First-principles data

Compound; Symmetry; Case; Method; Remark; Result; expt.
PtNi2; Cmcm; (010) surface, 11.0 Å film; DFT (PBEsol); -; net magnetization 0.62 μB/atom; -
Co2Pt2Ni3; C2/m; neutral interstitial O, pure-element reservoirs, 28-atom supercell; r2SCAN meta-GGA; -; ΔEf 1.01 eV; -
LiRuO3; Pnma; (001) surface, 5.0 Å film; PBEsol+DMFT; -; "maximum dynamically screened moment of a d shell in the paramagnetic state 0.768 μ_B; largest equal-time local magnetic moment of any d shell 1.794 μ_B; mass enhancement factor 1.814"; -
HfCo2P2; P-3m1; -; PET-OMat-S (machine-learned potential); -; lowest ω_opt(Γ) (< 0 if imaginary) 142.1 1/cm; -
HfIrAl2; Cmcm; -; PET-OMat-S (machine-learned potential); -; mean atomic volume 17.0 Å3/atom; -
NbRh5; -; (100) film, about 8 Å thick; rMS-RPBEl; -; workfunction 4.59 eV; -
Co2FeAl; Fm-3m; Pd at the Co position, substitution level 1/16; HSE06 hybrid DFT; -; "N(E) within ~0.4 eV of EF 0.326 states/eV per atom; degree of spin polarisation around EF -18.06 %; total spin moment per cell 41.54 μ_B; largest local spin magnetic moment μ_spin 3.232 μ_B"; -
Zn2Si2As3P; C2; -; PET-OMAD-S (machine-learned potential); -; ΘD (elastic) 384.1 K; -
Ag2UF8; I4/mmm; -; HISS; -; mean atomic volume 17.1 Å3/atom; -
HfTi2CrC4; C2/m; -; DFT (PBEsol); -; mean atomic volume 10.1 Å3/atom; -
(100) Sc2Cu2Sn surface; P4/mbm; 3.5 Å thick; N12; -; workfunction 3.33 eV; -
CoPd2Ni; R3m; -; DFT (PBEsol); -; "N(E) within ~0.2 eV of EF 1.294 states/eV per atom; degree of spin polarisation around EF -72.62 %; largest local spin magnetic moment μ_spin 1.971 μ_B"; -
Au2Ag3Zn6; -; (001)-oriented slab, ≈10-Å-thick layer with the outermost Au substituted by Cu, indices in the ordered crystal's lattice basis; HSE06 hybrid DFT; -; theoretical energy band gap 0.00 eV; -
Sn2PtSe6; C2/m; two-dimensional crystal, number of layers: 2; rVV10; -; ionization potential 5.70 eV; -
Sn4S3Se3Te2; Pm; As at the S position (site 3 of 3), substitution level 1/6; SevenNet-l3i5 (machine-learned potential); doubtful: it includes the strain energy of another functional's geometry; ΔE_sub 0.95 eV; -
(110) V3AsN surface; Cmcm; 8.8 Å thick; r2SCAN meta-GGA; -; "average nearest-neighbor distance ⟨dNN⟩ 2.028 Å; slab thickness between the outermost nuclei 8.058 Å; minimum distance between any two atoms 1.850 Å"; -
(001) wolframite-type iron vanadate surface; P2/c; 4.8 Å thick; PBEsol+U; not the ground state; theoretical energy band gap 1.94 eV; bulk FeVO4 (P-1): optical gap = 2.1 eV
(11-20) BaAlSnH surface; P3m1; 9.1 Å thick; HSE06 hybrid DFT; -; "slab thickness between the outermost nuclei 9.228 Å; minimum distance between any two atoms 1.649 Å"; -
scheelite-type SrMoO4; I41/a; H substituting for O, 6.25% H; DFT-LDA; -; total spin moment per cell 1 μ_B; -
Ti4CuSi4; C2/m; -; MACE-MPA-0 (machine-learned potential); -; mean atomic volume 14.4 Å3/atom; -
(001) CoNiInSb surface; P21; 15.3 Å thick; r2SCAN+rVV10; -; workfunction 4.20 eV; -
(100) PtPd6Au2 surface; C2/m; 4.2 Å thick; HSE06 hybrid DFT; -; workfunction 5.03 eV; -
Ga4As3Sb; Cm; Se at the Sb position (site 2 of 2), substitution level 1/6; r2SCAN+D3(BJ)-ATM; -; theoretical electronic gap between occupied and empty levels 0.000 eV; -
Tl4ZrTe4; P-1; -; r2SCAN meta-GGA; -; "cell length a 4.351 Å; unit cell dimension b 7.811 Å; c lattice constant 9.955 Å; calculated density 7.528 g cm⁻³; average nearest-neighbor distance ⟨dNN⟩ 3.042 Å; mean Tl–neighbor distance (4 nearest neighbors) 3.323 Å"; -